Nb$_{12}$Pd$_{3}$In (Pmmm), neutral Nb monovacancy (VNb) (site 4 of 5), supercell of 32 atoms
functional: DFT (r2SCAN)
mean outward relaxation of the nearest neighbours around the defect: -0.021 Å
largest atomic shift in the host crystal: 0.134 Å

Y$_{6}$NiSb$_{2}$ (P-62m), neutral Y interstitial (Y$_{i}$), supercell of 27 atoms
functional: HISS
density of electronic states g(E) within roughly 0.4 eV on either side of the Fermi level: 0.504 states/eV per atom
spin polarization ratio near the Fermi energy: 7.08 %
maximum spin magnetic moment on a single atom: 0.365 μB

InGaNAs (R3m), (11-20) facet, slab thickness = 5.6 Å
functional: hybrid DFT (HSE06)
computed minimum direct energy gap: 1.202 eV

LiMnO$_{2}$ (Fddd), neutral O interstitial (O$_{i}$), supercell of 32 atoms
functional: SOGGA
M$_{tot}$ per cell: 0.001 μB
maximum spin magnetic moment on a single atom: 3.442 μB